Simulation summary

Y2Mg7S10 [P-1] was studied in PBE, where its density ρ equals 2.93 g/cm3, its energy relative to competing phases equals 24 meV/atom and its E_coh equals 4.20 eV atom⁻¹. BaLaNiRuO6 [Cm] was studied in r2SCAN+U, where its largest local moment equals 1.68 μB, its saturation magnetic polarisation J_s equals 0.00 T and its ferromagnetic stabilization energy relative to the lowest competing magnetic order equals -16.1 meV per magnetic atom.